First-principles data

Crystal; Symmetry; System; Method; d_min(S–S) [Å]
Na2ZrGe2SO6; P-1; middle pair; hybrid DFT (HSE06); 3.445
Si6Ge5S; Cm; close pair; DFT (r2SCAN); 3.139
Br3 Cd3 Cl5 Cs3 S1; Cm; middle pair; DFT (r2SCAN); 5.112
F13 S1 Sr4 Zn3; P1; far pair; hybrid DFT (HSE06); 4.014